Computed values

Crystal, System, Theory, Remark, Result
O vacancy plus F close to the interface between amorphous Al2O3 and β-phase Ga2O3(-201), "at a depth of 6.0 Å inside the β-Ga2O3, measured from interface 1", r²SCAN, one site in one model; not checked against measurements, "passivation reaction energy (negative if exothermic) exchanging atoms with F2 molecules (Fermi level at mid-gap of β-Ga2O3) -4.61 eV; passivation reaction energy (negative if exothermic) from HF, releasing 1/2 H2 (Fermi level at mid-gap of β-Ga2O3) -1.80 eV"
Ge dangling bond (backed by three Ge) with added F near the interface of GeO2 on Ge(001) (model 2), distance from interface 1 into the Ge: 2.3 Å, HISS, "one site in one model; the site was built around H, so may be tight; a lower structure may be missing; not checked against measurements", "energy of the passivation reaction with respect to free F2 molecules, for a Fermi level at the center of the Ge bandgap (negative values exothermic) -3.90 eV; ΔE_rxn for passivation (HF in, 1/2 H2 out, E_F at Ge midgap, neg. = exothermic) -0.86 eV"
an O vacancy with added 2 F near the interface of SiO2 on Si0.75Ge0.25(001) strained to Si, 0.3 Å into the Si0.75Ge0.25 from interface 1, r²SCAN, one site in one model; includes a wider rearrangement of the stack; not checked against measurements, "reaction energy ΔE of passivation by atom exchange with F2 molecules, for a Fermi level in the middle of the Si0.75Ge0.25 band gap (ΔE < 0 if exothermic) -8.57 eV; passivation reaction energy (negative if exothermic) from 2 HF, releasing H2 (Fermi level at mid-gap of Si0.75Ge0.25) -2.93 eV"
O vacancy with added F near the amorphous ZrO2/amorphous Al2O3 interface, "z = 0.1 Å into amorphous Al2O3, with z = 0 at interface 1", r²SCAN, one site in one model; includes a wider rearrangement of the stack; a lower structure may be missing; not checked against measurements, "passivation energy with respect to molecular F2 for E_F at midgap of amorphous ZrO2 (exothermic < 0) -4.56 eV; energy change on passivation from HF, evolving 1/2 H2, with the Fermi level at midgap of amorphous ZrO2 (exothermic < 0) -1.74 eV"